* methylated amorphous SiO<sub>2</sub> with 2.8 Si-CH<sub>3</sub>/nm² and 1.4 OH/nm² (model of SiOCH), reaction CF3COOH → C2HO2F3(CH3)* (in which the surface's Si-C bond parts, with what it took from the surface in brackets), 1.45 nm² cell: r2SCAN+rVV10 (remark: one patch of a glass that a learned potential made; the slab may have a lower form) d<sub>TS</sub>(O–Si) of the bond formed in the reaction 1.81 Å, C-C separation at the saddle point (bond formed in the reaction) 2.08 Å, d<sub>TS</sub>(Si–C) of the bond cleaved in the reaction 2.11 Å, lower bound on the saddle-point imaginary frequency 505 cm⁻¹
* underdense amorphous InGaZnO<sub>4</sub> of density 5.24 g/cm³, O atom (bonded to 1 In and 2 Ga; 3.59 Å from the defect) at interstitial H (charge -1; as a hydroxyl; nearest metals Ga at 2.3 Å, Zn at 2.6 Å, Ga at 2.7 Å, Ga at 3.0 Å and In at 3.6 Å): LAK on r2SCAN geometries (remark: such values missed their lab check; a learned potential made the glass; metals trap two of the electrons, and in HSE06 such forms are almost never as stable as charge +1) nuclear quadrupole coupling constant C_Q of ¹⁷O 4.59 MHz
* adsorbed W cluster of size n = 6 on Ru(0001), unreacted with the surface: r2SCAN+rVV10 (remark: this method missed its lab check; a larger cell may hold a lower, longer shape; the program warned about an electronic state) energy of the heaped or upright form less the flat-lying form 1.07 eV
* non-crystalline HfO<sub>2</sub> with 6.7 surface OH groups per square nanometer, reaction O-[C8H11O2Si]* + Hf(NMe2)4 → O-Hf(NMe2)3* + [C8H11O2Si]NMe2* (Hf(NMe2)4 = tetrakis(dimethylamido)hafnium) at a full inhibitor layer of trimethoxy(phenyl)silane (bound by SiPh(OMe)3 + H* → SiC8H11O2* + CH4O; 2.5 per nm²), less one molecule per cell,, 1.19 nm² cell: r2SCAN+rVV10 (remark: not checked against measurements; an unconfirmed saddle; one patch of a glass that a learned potential made; the reference layer relaxed to a lower form) E<sub>TS</sub> relative to the separated reactants 0.29 eV, activation energy from the adsorbed state 1.26 eV